Calculated properties

Compound & Space group & Functional & Remark & Energy per atom referenced to the CsCl-type structure [meV per atom] \\
\hline
AgSn & P4mm & PET-MAD-S 1.6 (machine-learned potential) & - & -73.09 \\
VNi & Amm2 & hybrid DFT (HSE06) & doubtful: it includes the strain energy of another functional's geometry & 207.6 \\
MnCo & P4/mmm & rSCAN & not the ground state; doubtful: it includes the strain energy of another functional's geometry & 467.3 \\